Simulation summary

## NiPt₂(001) slab [I4/mmm], 16.5-Å-thick slab
HSEsol results
density of states within about 0.2 eV of the Fermi level: 0.384 states/eV per atom
spin polarisation near the Fermi level: -25.34 %
largest spin moment on one atom: 1.336 μB

## ZrS [P4/nmm], (100) surface, 5.4 Å film
MS1 results
remark: doubtful: the cell's symmetry or starting geometry may have kept it from a lower structure
density of states within about 0.2 eV of the Fermi level: 0.940 states/eV per atom

## Cu₃NiCo(11-20) slab [R3m], 5.0-Å-thick slab
AM05 results
density of states within about 0.2 eV of the Fermi level: 1.001 states/eV per atom
spin polarisation near the Fermi level: -55.38 %
largest spin moment on one atom: 1.864 μB

## ordered Ta₀.₈₇₅Nb₀.₁₂₅(100) slab [I4/mmm], 7.0-Å-thick slab
vdW-DF2 results
remark: doubtful
density of states within about 0.2 eV of the Fermi level: 1.204 states/eV per atom

## CoPdNi3 [R3m], (11-20) surface, 5.1 Å film
DFT (r2SCAN) results
density of states within about 0.2 eV of the Fermi level: 0.806 states/eV per atom
spin polarisation near the Fermi level: -58.78 %
largest spin moment on one atom: 2.104 μB

## PtLa₂Ba [R-3m]
optB88-vdW results
density of states within about 0.2 eV of the Fermi level: 1.419 states/eV per atom
mean Fermi velocity: 1.873 10⁵ m/s

## Pt₃RhSb₈(0001) slab [R-3], 3.7-Å-thick slab
DFT (PBEsol) results
density of states within about 0.2 eV of the Fermi level: 0.416 states/eV per atom

## Fe₈Mn [I4/mmm]
SOGGA results
density of states within about 0.2 eV of the Fermi level: 1.026 states/eV per atom
spin polarisation near the Fermi level: 46.50 %
largest spin moment on one atom: 2.084 μB

## Y6RhZn5 [Cmmm], (010) surface, 7.4 Å film
hybrid DFT (HSE06) results
density of states within about 0.2 eV of the Fermi level: 0.666 states/eV per atom

## SnLaO [P4/nmm]
hybrid DFT (HSE06) results
density of states within about 0.2 eV of the Fermi level: 0.196 states/eV per atom

## HfTi2C3 [I4/mmm], (100) surface, 9.4 Å film
BEEF-vdW results
density of states within about 0.2 eV of the Fermi level: 0.328 states/eV per atom

## Y₆SbTe₃S₂(010) slab [C2/m], 12.3-Å-thick slab
hybrid DFT (HSE06) results
density of states within about 0.2 eV of the Fermi level: 0.428 states/eV per atom

## CoRuSi₂ [P2₁]
DFT (LDA) results
density of states within about 0.2 eV of the Fermi level: 0.791 states/eV per atom
largest spin moment on one atom: 0.000 μB

## Sc4SnC2Se [P-6m2]
DFT (LDA) results
density of states within about 0.2 eV of the Fermi level: 0.261 states/eV per atom

## Ag₄Au [I4/mmm]
MS-B86bl results
density of states within about 0.2 eV of the Fermi level: 0.245 states/eV per atom

## Sn₃Pd₂Y₃(10-10) slab [P-62m], 6.5-Å-thick slab
DFT (PBEsol) results
remark: doubtful
density of states within about 0.2 eV of the Fermi level: 0.752 states/eV per atom

## Sc3Pd2Cu [P-3m1], (10-10) surface, 11.9 Å film
DFT (PBEsol) results
density of states within about 0.2 eV of the Fermi level: 0.752 states/eV per atom

## Ru₂WTi₃(110) slab [P4/mmm], 6.5-Å-thick slab
DFT (r2SCAN) results
density of states within about 0.2 eV of the Fermi level: 1.157 states/eV per atom

## CrTa₅(010) slab [Cmmm], 13.6-Å-thick slab
HISS+SOC results
density of states within about 0.2 eV of the Fermi level: 0.896 states/eV per atom

## Al₃PtY₃Ge₂(10-10) slab [P-62m], 18.0-Å-thick slab
DFT (PBEsol) results
density of states within about 0.2 eV of the Fermi level: 0.356 states/eV per atom

## BaNiSb [P213], (001) surface, 13.6 Å film
hybrid DFT (HSE06) results
density of states within about 0.2 eV of the Fermi level: 0.422 states/eV per atom

## BiSc₅Se₄(010) slab [Immm], 8.3-Å-thick slab
r2SCAN+SOC results
density of states within about 0.2 eV of the Fermi level: 0.540 states/eV per atom

## Nb₃TiC₃(11-20) slab [R3m], 6.2-Å-thick slab
hybrid DFT (HSE06) results
remark: doubtful: the k-mesh, or the interpolation on it, may be too coarse
density of states within about 0.2 eV of the Fermi level: 0.399 states/eV per atom

## Zn₅Ni₂La [Immm]
BLYP results
density of states within about 0.2 eV of the Fermi level: 0.533 states/eV per atom